Calculated properties

r2SCAN gives Sc4SnTe3 (Pm-3m) (on the lattice of Sc4GeTe3) a Hill-averaged Poisson ratio of 0.276, a longitudinal wave velocity of the polycrystalline aggregate of 4.899 km/s, an aggregate shear-wave velocity V_S of 2.726 km/s and a Debye temperature Θ_D from the average sound velocity of 311.6 K. HSE06 gives AsBaK (No. 216) a Hill-averaged Poisson ratio of 0.283, a longitudinal wave velocity of the polycrystalline aggregate of 3.373 km/s, an aggregate shear-wave velocity V_S of 1.856 km/s and a Debye temperature Θ_D from the average sound velocity of 180.5 K.